Calculated properties

* zinc-blende gallium arsenide (F-43m), Ru_Ga center, charge +1: r²SCAN (remark: such values missed their lab check, which had only other elements; one k-point can split like atoms by about 0.3 eV) initial-state Ga 2p core-level shift (CLS) in binding energy vs. pristine bulk, mean over 11 atoms 4.0 Å from the defect centre 0.21 eV
* wurtzite gallium nitride (P6_3mc), P_N-V_N, charge +1: r²SCAN (remark: such values missed their lab check, which had only other elements) Ga 2p initial-state CLS (binding-energy scale, perfect-crystal reference) of one atom at a distance of 1.3 Å from the defect centre 0.92 eV, initial-state Ga 2p core-level shift (CLS) in binding energy vs. pristine bulk, mean over 2 atoms 2.6 Å from the defect centre 1.15 eV, initial-state Ga 2p core-level shift (CLS) in binding energy vs. pristine bulk, mean over 2 atoms 2.8 Å from the defect centre 0.42 eV, Ga 2p initial-state CLS (binding-energy scale, perfect-crystal reference) of one atom at a distance of 3.3 Å from the defect centre 0.83 eV, Ga 2p initial-state CLS (binding-energy scale, perfect-crystal reference) of one atom at a distance of 3.6 Å from the defect centre 0.39 eV